Calculated properties

Within r2SCAN, Au on Si's site with added H near the interface of Si4O5N2 on Si(001) (3.4 Å into the Si from interface 1) (remark: one site in one model; not checked against measurements) is found to have a reaction energy ΔE for passivation with a reservoir of H2 molecules (Fermi level in the middle of the silicon band gap, negative when exothermic) of -0.07 eV. Within r2SCAN, a Si dangling bond (backed by three O) with added H near the interface of SiO2 on Si0.75Ge0.25(001) strained to Si (3.6 Å into the amorphous SiO2 from interface 2) (remark: one site in one model; a lower structure may be missing; the same calculation in HSE06 missed its lab check) is found to have a passivation energy ΔE_pass w.r.t. molecular H2 at E_F − E_VBM = E_g/2 in Si0.75Ge0.25 (< 0 if exothermic) of -1.88 eV. Within HSE06, substitutional P on the Si site with added H near the SiO2/4H-SiC{0001} interface (at a depth of 0.8 Å in 4H-SiC, measured from interface 1 between its Si face (0001) and SiO2) (remark: one site in one model; not checked against measurements) is found to have a ΔE_rxn of passivation by atom exchange with molecular H2 (< 0 if exothermic, mid-gap Fermi level in 4H-SiC) of -0.08 eV. P on Si's site with added H near the interface of SiO2 on Si(001) (2.7 Å into the Si from interface 1) was studied in HISS (remark: one site in one model; includes a wider rearrangement of the stack; not checked against measurements), where its reaction energy ΔE for passivation with a reservoir of H2 molecules (Fermi level in the middle of the silicon band gap, negative when exothermic) equals -0.87 eV. Within r2SCAN, an N vacancy with added H near the interface of Si3N4 on Si(001) (2.1 Å into the amorphous Si3N4 from interface 1) (remark: one site in one model; includes a wider rearrangement of the stack; the defect moves or rebonds away from this site; not checked against measurements) is found to have a reaction energy ΔE for passivation with a reservoir of H2 molecules (Fermi level in the middle of the silicon band gap, negative when exothermic) of -2.74 eV.